Computed values

With r²SCAN+rVV10, we obtain for NH2/m-WO3(001) (clean surface) (adsorbed without dissociation, 0.92/nm²) a net Bader charge on the adsorbate of 0.08 e, a vacuum level shift on adsorption of -0.61 eV and a magnitude of the adsorbate's Hirshfeld spin moment of 0.92 μB.
Calculations on beryllium and zirconium co-doped AlN, rocksalt phase, at 12.5% and 12.5% of the cation sites, respectively (fully relaxed Al36Be6Zr6N48 supercell, one special quasi-random structure) with LDA (remark: the same calculation in r2SCAN+rVV10 missed its lab check) yield an energy relative to the wurtzite phase of 152.6 meV per formula unit.
Calculations on an F atom (in F4Mo; bonded to Mo, and to Ta of the surface; one of 2 alike) of reacted MoF6 (split into F4Mo (on Ta) and 2 × F (on Ta)) on bare θ-TaN(0001), ending in Ta (coverage 1.12 per nm²) with r²SCAN on r²SCAN+rVV10 geometries (remark: the surface is metastable, as it has a lower form; other products may be lower) yield a Bader charge of F (ground state) of -0.71 e, a Bader charge of F (with the core hole, counting its charge) of -0.05 e, an adsorbate's gain of Bader electrons with the core hole (which overstates the charge transfer) of 0.60 and a range of the initial-state F 1s shifts over the like atoms (highest less lowest) of 0.08 eV.
With r²SCAN + one-dimensional multiphonon theory with HSE06 coupling, we obtain for an Au-on-Mg substitution in periclase (MgO) (spin state with total moment 1 μB for defect charge 0 and 0 μB for defect charge -1) (remark: from an extrapolated curve; other routes probably dominate; such values missed their lab check badly, and real capture can be far faster) a direct multiphonon capture cross-section at 300 K (hole capture at charge -1) of 9.3e-23 cm².
Calculations on the reaction In-O + NH3 → In-NH2 + H-O of one molecule with one In-O bond in amorphous-phase InGaZnO4 (for one 2.09 Å bond chosen for a low-energy transition state, attacked In bonded to 5 O, leaving O bonded to 1 Zn and 2 In at 93° and 132° to that bond) with r²SCAN+rVV10 (remark: barely checked against measurements; a learned potential made the glass; other bonds change too; probably about 0.2 eV too low, to judge by coupled cluster on molecules; the search is unsure in glasses with a metal; a higher saddle may lie on the way) yield an activation barrier (from the molecule's lowest state beside the bond) of 0.74 eV.
With rev-vdW-DF2, we obtain for atomic N at the stepped Ir(211) surface (weakest-bound N at 5.5 atoms/nm² (4/cell), most stable site, others still adsorbed) (remark: metastable, as a structure with two adatoms bonded lies lower) a vibrational frequency of N in the fixed host (lowest of three modes) of 148 cm⁻¹, a vibrational frequency of N in the fixed host (middle of three modes) of 532 cm⁻¹ and a vibrational frequency of N in the fixed host (highest of three modes) of 694 cm⁻¹.
Calculations on a Ga atom (bonded to 5 O at 1.88 to 2.07 Å) in gallium zinc oxide (amorphous, 5 Ga per 1 Zn) (melt-quench model no. 7, without defects) with HSE06 on r²SCAN geometries (remark: such values missed their lab check; a learned potential made the glass; the sign means little, as η is near 1) yield a quadrupole coupling C_Q of ⁷¹Ga of -23.3 MHz.
With r²SCAN, we obtain for a Cd-on-Si substitution in hexagonal TaSi2 [P6222] (remark: not checked against measurements) a solution energy (against bulk Cd and bulk Si) of 2.14 eV.
With HSE06 on r²SCAN geometries, we obtain for an O atom (bonded to 3 In and 1 Zn; 2.80 Å from the defect) at an O vacancy (charge +2; the missing O was bonded to 2 In and 1 Ga; nearest metals Ga at 2.2 Å, In at 2.3 Å, In at 2.4 Å, Zn at 3.0 Å and In at 3.0 Å) in amorphous InGaZnO_x (In/Ga/Zn molar ratio 4/1/1) (remark: such values missed their lab check; a learned potential made the glass; includes a lasting rearrangement of the glass) a quadrupole coupling C_Q of ¹⁷O of -3.03 MHz.
With rev-vdW-DF2, we obtain for an ordered monolayer of the thiol C6H6S (R-SH → RS* + H*, R = phenyl, H* on a surface anion) on bare hexagonal La2O3(0001) (molecular coverage 4.99 nm⁻², 2 per periodic cell) (remark: this kind of calculation missed its lab check; such tilts were far too large; includes a rearrangement of the surface) a mean tilt of the tails from the surface normal of 28.5 degrees.
With HSE06 on r²SCAN+rVV10 geometries, we obtain for a free-standing HfO2 slab (parent phase: tetragonal P42/nmc, orientation: (110), cation layers: 8) (indexed with a = 3.6 Å, b = 3.6 Å, c = 5.2 Å, slab cell relaxed in plane, per-area values normalized to the as-cut area, no adsorbates) (remark: not checked against measurements) a magnitude of the difference between its faces' vacuum levels of 0.09 eV.
With r²SCAN on HSE06 geometries, we obtain for a complex of a N-on-O substitution and a Na-on-Zn substitution in wurtzite ZnO (q = +2, S = 1, approximate C1 symmetry) a net spin on all the N atoms of 1.13 electrons, a net spin on all the Na atoms of 0.01 electrons, a net spin on all the O atoms of 0.72 electrons and a net spin on all the Zn atoms of 0.14 electrons.